compound	space group	case	functional	energy relative to the unstrained cell [meV/atom]	mean in-plane stress, positive in tension [GPa]
ordered Ge1.5Si1.5N4	No. 5	+1.5% (100) biaxial strain	PET-OMAD-S (machine-learned potential)	4.367	4.487
wurtzite BeO	-	+2.4% biaxial strain parallel to (10-10), zero out-of-plane strain	revPBE+D3(BJ)	17.64	12.49